First-principles data

ordered CdHf0.5Ti0.5O3 in R3 / DFT (PBE) / calculated energy gap 2.4 eV